DFT results

ZnO, S–S defect pair (S_O–S_O), charge +1, spin 1/2, about Cs symmetry, nucleus: Zn with 3 O at 1.94 to 1.95 Å and 1 S at 2.28 Å, 2.28 Å from the atom with the most spin, mean of 2 alike by hybrid DFT (HSE06) (remark: this charge is never the stable one) → quadrupole coupling eQVzz/h of ⁶⁷Zn 16.2 MHz, field-gradient asymmetry η 0.11, net spin on the atom (in its Voronoi cell) 0.002 electrons, net s spin on the atom (in its PAW sphere) -0.002 electrons, net p spin on the atom (in its PAW sphere) -0.002 electrons, net d spin on the atom (in its PAW sphere) 0.005 electrons